Computed values

## a-Si3N4 slab terminated by NH2 (4.3 nm⁻²) and NH (4.3 nm⁻²), (cyclopentadienyl)tris(dimethylamido)hafnium adsorbed on a full inhibitor layer of butylamine (bound by BuNH2 → C4H11N*; 1.7 per nm²), less one molecule per cell,, 1.16 nm² cell
HSE06-D3(BJ)//r2SCAN+rVV10 results
remark: not checked against measurements; one patch of a glass that a learned potential made; the slab has a lower form
adsorption energy of the intact molecule, negative when bound: -1.27 eV

## clean Cu(100) surface, MoOCl4 adsorbed, 1.01 nm² cell
RPBE//r2SCAN+rVV10 results
remark: not checked against measurements; a structure isn't fully relaxed
adsorption energy of the intact molecule, negative when bound: -1.17 eV